Crystal & Symmetry & Functional & Result \\
\hline
Cu$_2$BaS$_2$ & I4/mmm, No. 139 & r²SCAN & dE_g/dP -21.5 meV/GPa; computed V(dE_g/dV) 1.56 eV; computed direct band gap deformation potential ∂E$_g$,dir/∂ln V 1.56 eV; bulk modulus under hydrostatic loading 72.5 GPa \\
Pt$_5$Pd$_6$Zr & Immm, No. 71 & r²SCAN & ε$_2$ at 3 eV excluding the intraband (Drude) term 14; ε$_2$ at 5 eV excluding the intraband (Drude) term 6.0 \\